Simulation summary

| Formula | Space group | Case | Functional | Remark | Result |
|---|---|---|---|---|---|
| Ca2SnO4 (calcium tin oxide) | #55 | Ga_Sn, 1 in 8 | r²SCAN | - | total spin moment m_s of the cell 1 μ_B; largest atomic spin magnetic moment 0.126 μ_B |
| HfTiPt2Se8 | - | sheet | GGA-PBEsol | - | lattice parameter a 6.239 angstrom; unit-cell edge length b 6.954 angstrom; thickness d from the bottommost to the topmost atom 3.347 angstrom |
| AsBaSb | #11 | (010) surface, 8.5 Å film | HISS | doubtful | electronic DOS in a window of about ±0.2 eV centered on the Fermi energy 0.282 states/eV per atom |
| Pt7Cu | Fm-3m | Cd substituting for Cu, 1 in 4 | r²SCAN | - | lattice parameter a 7.837 angstrom; ⟨d_NN⟩ (dopant site, 12-fold coordination) 2.820 angstrom; relative change in volume per atom 1.230 % |